First-principles data

O absorbed interstitially just beneath the TiSi(210) surface with Si/Ti termination, axes b < c < a, the most weakly bound atom of an adsorbed layer of 10.3 O atoms/nm² (10 per cell), with the others left on the surface, most stable site 2.15 to 4.3 Å deep / rev-vdW-DF2 / largest displacement of a host atom (in the cell, from all its O atoms together): 0.47 Å / strain energy of the host lattice (in the cell, from all its O atoms together): 3.48 eV